- tetragonal SrO₂ (strontium peroxide) (I4/m, No. 87): a fit to the RPA's screening (on r²SCAN's bands) range-separation parameter of the model dielectric function 1.32 Å⁻¹
- tetragonal AlPO₄ (aluminum phosphate) (I-4, No. 82): a fit to the RPA's screening (on r²SCAN's bands) range-separation parameter of the model dielectric function 1.36 Å⁻¹
- GeO2 (Fd-3m): a fit to the RPA's screening (on r²SCAN's bands) range-separation parameter of the model dielectric function 1.46 Å⁻¹
- orthorhombic Ga₂O₃ (gallium oxide) (Immm, No. 71): a fit to the RPA's screening (on r²SCAN's bands) range-separation parameter of the model dielectric function 1.47 Å⁻¹